Computed values

Compound; Space group; Case; Method; Electron effective mass m* [mₑ]
tungsten molybdenum sulfide (WMoS4); Pmma; at 2 GPa; optB88-vdW; 0.57